[Hartree-Fock] CaCsRbSe₄Th (P2/m, #10) (remark: doubtful: it includes the strain energy of another functional's geometry): energy of mixing from Rb2CaThSe4 and Cs2CaThSe4 in the P2/m structure = -2.459 meV/atom